Computed values

According to hybrid DFT (HSE06), Zn substituting for Ag in Mo7Ag (space group C2/m) (1 in 4) has a N(E) within ~0.4 eV of EF of 0.491 states/eV per atom.
According to HSE12, a Ge1 Ir1 Mg1(100) slab (space group P4/nmm, #129) (12.2 Å film) (remark: doubtful: it includes the strain energy of another functional's geometry) has a surface energy of 1.4 J m-2.